Calculated properties

InGaZnO4 in the amorphous state, Ga atom (bonded to 4 O; to 5 O without the defect; 2.43 Å from the defect) at an O vacancy (charge 0; the missing O was bonded to 3 In and 1 Ga; nearest metals In at 1.8 Å, In at 2.0 Å, In at 2.2 Å, Ga at 2.4 Å and Ga at 3.3 Å) by LAK on r2SCAN geometries (remark: such values missed their lab check; a learned potential made the glass) -> ⁷¹Ga quadrupole coupling constant (C_Q) 26.0 MHz
amorphous Ga2O3, Ga atom (bonded to 5 O at 1.90 to 2.01 Å), defect-free, quenched sample 3 by LAK on r2SCAN geometries (remark: such values missed their lab check; a learned potential made the glass; the sign means little, as η is near 1) -> ⁷¹Ga quadrupole coupling constant (C_Q) -15.7 MHz
amorphous indium gallium oxide with an atomic In:Ga ratio of 1:1, Ga atom (bonded to 4 O; 3.99 Å from the defect) at interstitial H (charge +1; as a hydroxyl; nearest metals Ga at 2.4 Å, In at 2.6 Å, Ga at 2.9 Å, In at 3.0 Å and In at 3.2 Å) by HSE06 on r2SCAN geometries (remark: such values missed their lab check; a learned potential made the glass) -> ⁷¹Ga quadrupole coupling constant (C_Q) -19.5 MHz